First-principles data

DFT-LDA run on ordered Sc0.25In0.5Ga0.25N (space group Cm, No. 8) (remark: doubtful: it includes the strain energy of another functional's geometry) finished: formation energy = -0.7 eV atom⁻¹
MACE-MPA-0 (machine-learned potential) run on PbSi3C3Sn (space group P3m1) (remark: doubtful: it includes the strain energy of another functional's geometry) finished: formation energy = 0.0 eV atom⁻¹
DFT (PBEsol) run on W3Re (space group R-3m) finished: formation energy = 0.1 eV atom⁻¹
DFT (PBE) run on ordered Cd0.5Zn0.5S (space group Ima2, No. 46) finished: formation energy = -0.7 eV atom⁻¹
DFT (PBEsol) run on KLaSn2S6 (space group P4/mmm) finished: formation energy = -0.9 eV atom⁻¹
DFT (PBEsol) run on CoPtCu (space group I4mm, No. 107) (remark: doubtful: it includes the strain energy of another functional's geometry) finished: formation energy = 0.0 eV atom⁻¹
PET-OMAD-S (machine-learned potential) run on Ta4BC (space group P4/nbm, No. 125) finished: formation energy = -0.4 eV atom⁻¹
TPSS run on Sr2TiRuO6 (space group P4/mmm, No. 123) finished: formation energy = -2.5 eV atom⁻¹
DFT (PBEsol) run on ordered Hf0.5Zr0.5C (space group P4/mmm, No. 123) finished: formation energy = -1.0 eV atom⁻¹
r2SCAN meta-GGA run on ordered PbHf0.5Ti0.5O3 (space group Amm2, No. 38) finished: formation energy = -2.7 eV atom⁻¹
r2SCAN+rVV10 run on Y4Te3 (space group R-3m) finished: formation energy = -1.3 eV atom⁻¹
DFT (PBEsol) run on ordered ZnS0.5Se0.5 (space group R3m, No. 160) finished: formation energy = -0.7 eV atom⁻¹
optB88-vdW run on ordered InSe0.25S0.75 (space group P3m1, No. 156) (remark: doubtful: it includes the strain energy of another functional's geometry) finished: formation energy = -0.6 eV atom⁻¹
PBE+U run on CaLuCrO4 (space group Cmcm) finished: formation energy = -3.1 eV atom⁻¹
DFT (PBE) run on InGa3AlSb5 (space group R3m) finished: formation energy = -0.1 eV atom⁻¹
r2SCAN meta-GGA run on ordered AlAs0.5Sb0.5 (space group P3m1, No. 156) (remark: doubtful: it includes the strain energy of another functional's geometry) finished: formation energy = -0.4 eV atom⁻¹